First-principles data

r²SCAN+rVV10 with HSE06 band edges run on P63/mmc Dy(10-10) on P4/mbm KAlF4(001) (remark: this method failed a lab check: a barrier's change between two metals on one substrate; 4f levels left out) finished: Schottky barrier height for electrons = 1.93 eV, Schottky barrier height for holes = 7.77 eV
r²SCAN+rVV10 with HSE06 band edges run on Tl(0001) in contact with YVO4(100) (zircon structure) finished: Schottky barrier height for electrons = 0.25 eV
r²SCAN+rVV10 run on Fm-3m Ag(111) on P-3m1 Pd3P2S8(0001) (remark: this method failed a lab check: work of separation) finished: ideal work of separation (W_sep) = 0.24 J/m²
HSE06 + SOC run on ZnS0.375Te0.625–Zn0.1875Mg0.8125S0.5625Te0.4375 heterointerface, coherently strained to (110)-oriented InP finished: conduction band offset of the second layer with respect to the first layer = 0.275 eV, valence band offset of the first layer with respect to the second layer = 0.593 eV, theoretical E_g(first layer) = 1.790 eV, theoretical E_g(second layer) = 2.658 eV
r2SCAN run on Pd/AlGaAs2(001) Schottky junction finished: interface energy E_int = -1.16 J/m²
HSE06 + SOC run on GaAs0.8125Sb0.1875–GaAs heterointerface, coherently strained to (001)-oriented GaAs finished: conduction band offset of the second layer with respect to the first layer = 0.010 eV, valence band offset of the first layer with respect to the second layer = 0.305 eV, theoretical E_g(first layer) = 0.989 eV, theoretical E_g(second layer) = 1.304 eV
r²SCAN with hybrid band edges run on amorphous Tb0.8Mg0.2O1.4 on top of GaN (remark: a learned potential made the glass; 4f levels left out) finished: hole tunneling barrier = 1.146 eV
r2SCAN run on Au3In/6H-SiC(000-1) Schottky junction finished: interface energy E_int = 1.39 J/m²
r²SCAN+rVV10 run on Pnnm FeSe2(010) on P63/mmc MoTe2(0001) finished: ideal work of separation (W_sep) = 0.31 J/m², minimum atom–atom distance between film and substrate = 3.48 Å, interface dipole = 0.23 eV
r²SCAN+rVV10 with HSE06 band edges run on SrS2(112) (I4/mcm)/LaSeF(10-12) (P63/mmc) interface finished: valence band offset of the film with respect to the substrate = 1.33 eV, conduction band offset of the film with respect to the substrate = 1.25 eV
r2SCAN run on W in the Co matrix (T = 800 K) finished: ΔG_seg at grain boundaries = -0.334 eV, lowest site segregation energy ΔE_seg = -0.733 eV, excess volume per solute atom = 4.712 Å3
a dielectric-dependent hybrid + SOC run on CaZrO3–Ba0.5Sr0.5Sn0.75Ge0.25O3 heterointerface, coherently strained to (001)-oriented CaZrO3 (remark: this method failed a lab check: barrier for electrons) finished: conduction band offset of the second layer with respect to the first layer = -2.933 eV
r²SCAN+rVV10 run on WB(001) (I41/amd)/MoS2(0001) (P63/mmc) interface finished: minimum atom–atom distance between film and substrate = 2.49 Å, interface dipole = -0.04 eV
r²SCAN+rVV10 run on Nb(110) on CdF2(111) (fluorite structure) (remark: this method failed its lab check) finished: separation work = 2.14 J/m², W_ad (capped at 2γ_metal) = 2.14 J/m², wetting angle = 98 degrees
r2SCAN run on YSe/6H-SiC(000-1) Schottky junction finished: interface energy E_int = 1.65 J/m²
r²SCAN+rVV10 with HSE06 band edges run on Au(111) on Si3N4(0001) (β-silicon nitride structure) finished: Schottky barrier height for electrons = 4.24 eV
r²SCAN+rVV10 with HSE06 band edges run on film of AlTi4N3(0001) (P63/mmc) on InGaP2(100) (P-4m2) [zincblende (110)] (remark: this method failed a lab check: a barrier's change between two metals on one substrate) finished: Schottky barrier height for electrons = 0.62 eV, Schottky barrier height for holes = 1.16 eV
r2SCAN run on PtZn/Ge(110) Schottky junction finished: interface energy E_int = 0.60 J/m²
r²SCAN+rVV10 run on NiSi2(110)–single-layer WS2 interface finished: ideal work of separation (unrelaxed) = 0.355 J/m², equilibrium interlayer distance d_eq = 3.329 Å, work function Φ of the contact = 4.939 eV, vacuum level (VL) shift due to the added sheet = -0.124 eV
r²SCAN+rVV10 run on P63/mmc Ti2GaC(0001) on P-4m2 AlGaAs2(112) [zincblende (110)] (remark: this method failed a lab check: work of separation) finished: ideal work of separation (W_sep) = 3.05 J/m²
r²SCAN+rVV10 run on Ti(0001) in contact with NiSi(011) (MnP structure) (remark: this method failed its lab check) finished: separation work = 4.37 J/m², W_ad (capped at 2γ_metal) = 4.37 J/m², wetting angle = 35 degrees
r²SCAN+rVV10 run on Ti2AlN(0001) (P63/mmc)/CaCO3(0001) (R-3c) interface (remark: this method failed a lab check: work of separation) finished: ideal work of separation (W_sep) = 2.15 J/m²
r²SCAN with hybrid band edges run on amorphous Hf0.8Y0.2O1.38N0.35 on top of 4H-SiC (remark: a learned potential made the glass) finished: hole tunneling barrier = 1.186 eV
r²SCAN with HSE06 band edges run on AuPb3/β-Ga2O3(001) Schottky junction (remark: this method failed its lab check) finished: Schottky barrier height for electrons = 0.83 eV, Schottky barrier height for holes = 3.35 eV